{"formula": "tetragonal MgGaAlS₄", "sg": "I4̄, #82", "case": "evaluated at temperature T = 300 K", "xc": "r²SCAN", "phononic part of the thermal conductivity [W/m-K]": 12, "isotope-pure lattice thermal conductivity (LTC) [W/m-K]": 12, "κ_L at 100 nm grain size [W/m-K]": 5.8, "lattice thermal diffusivity [mm²/s]": 7.3, "constant-volume heat capacity [MJ/(m³ K)]": 1.61, "C_v-weighted anharmonic phonon linewidth as % of frequency": 0.75}
{"formula": "hexagonal CrVS₄", "sg": "P6̄m2, #187", "xc": "r²SCAN+rVV10", "square root of the per-axis mean-square displacement (MSD) of Cr at 0 K [Å]": 0.040, "square root of the per-axis mean-square displacement (MSD) of V at 0 K [Å]": 0.040, "square root of the per-axis mean-square displacement (MSD) of S at 0 K [Å]": 0.048}
{"formula": "hexagonal YNiP", "sg": "P6₃/mmc, #194", "xc": "r²SCAN", "phonon energy at which the cumulative resistivity at 77 K reaches 50% of its total [meV]": 17}
{"formula": "tetragonal Rb₂UO₄", "sg": "I4/mmm, #139", "case": "evaluated at temperature T = 600 K", "xc": "r²SCAN", "phononic part of the thermal conductivity [W/m-K]": 1.8, "isotope-pure lattice thermal conductivity (LTC) [W/m-K]": 1.8, "κ_L at 100 nm grain size [W/m-K]": 1.6, "lattice thermal diffusivity [mm²/s]": 0.85, "constant-volume heat capacity [MJ/(m³ K)]": 2.09, "C_v-weighted anharmonic phonon linewidth as % of frequency": 7.7}
{"formula": "Cu2CdGeSeS3", "sg": "Cm", "xc": "r²SCAN with spin–orbit coupling", "remark": "The undoped crystal's own electrons and holes change the coefficient by 10 μV/K or more up to 10¹⁸ per cm³ at 600 K and up to 10¹⁹ at 900 K, and the second set's often at heavier doping and lower temperature too. Those values, of which some even have their sign reversed, hang on the gap, and on giving electrons and holes the same relaxation time. r2SCAN usually makes a gap too narrow. HSE06 gives these bands a gap of 1.40 eV", "intrinsic electrical conductivity in the most conductive direction divided by the relaxation time at 600 K [×10¹⁸ per Ω m s]": 0.018, "intrinsic electrical conductivity in the most conductive direction divided by the relaxation time at 900 K [×10¹⁸ per Ω m s]": 0.23, "intrinsic conductivity per relaxation time σ/τ at 600 K along the second most conductive axis [×10¹⁸ per Ω m s]": 0.016, "intrinsic conductivity per relaxation time σ/τ at 900 K along the second most conductive axis [×10¹⁸ per Ω m s]": 0.20, "undoped electrical conductivity normalised by relaxation time τ (third principal axis, 600 K) [×10¹⁸ per Ω m s]": 0.015, "undoped electrical conductivity normalised by relaxation time τ (third principal axis, 900 K) [×10¹⁸ per Ω m s]": 0.20}
{"formula": "orthorhombic Mg₃ZnO₄", "sg": "Pmmm, #47", "xc": "r²SCAN", "computed electronic band gap [eV]": 3.8}
{"formula": "orthorhombic SrAg₂SiS₄", "sg": "I222, #23", "xc": "r²SCAN", "mean on-site interatomic force constant (IFC) for Ag [N/m]": 51, "mean on-site interatomic force constant (IFC) for Sr [N/m]": 45, "mean on-site interatomic force constant (IFC) for Si [N/m]": 298, "mean on-site interatomic force constant (IFC) for S [N/m]": 137}
{"formula": "tetragonal Mg₂SeS", "sg": "I4̄2d, #122", "case": "mobile electrons", "xc": "r²SCAN with spin–orbit coupling", "thermopower at 600 K for a doping level of 1e+18 cm⁻³ [μV K⁻¹]": -406, "thermopower at 600 K for a doping level of 1e+19 cm⁻³ [μV K⁻¹]": -216, "thermopower at 600 K for a doping level of 1e+20 cm⁻³ [μV K⁻¹]": -92}